First-principles data

* Zn₈Au₃La₃ (space group Immm, No. 71): r²SCAN ε_2^inter(0.5 eV) 88, ε_2^inter(0.75 eV) 71, ε_2^inter(1 eV) 49, ε_2^inter(1.25 eV) 34, ε_2^inter(1.5 eV) 24, ε_2^inter(2 eV) 20
* La₃BC₃ (space group Cmcm, No. 63): r²SCAN ε_2^inter(3 eV) 11, ε_2^inter(5 eV) 5.9
* In₃YTe₄ (space group R-3m, No. 166): r2SCAN+rVV10 ε_2^inter(3 eV) 28, ε_2^inter(5 eV) 6.9
* SnCu₄Y₂Ge₃ (space group P-4m2, No. 115): r²SCAN ε_2^inter(3 eV) 14, ε_2^inter(5 eV) 8.7